Task: estimate the PBEsol result for aluminium niobate [C2/c, #15].
Answer: mean distance from the Al site to its 8 nearest neighbours 2.206 Å

Q: What does HSE06 give for ThCr2Si2-type Co2Si2Sr [I4/mmm, #139] (remark: without LO-TO splitting)?
A: The top optical phonon is 408 cm-1.

Task: estimate the PBEsol+DMFT result for AlNb [Cmmm, #65].
Answer: largest lasting moment of a d shell in the paramagnet 0.057 μB, largest instantaneous moment of a d shell 1.720 μB and mass enhancement of the quasiparticles 1.096

Q: What does PBEsol give for Cs3RbN6Cl2 [P4]?
A: The bulk modulus is 17 GPa.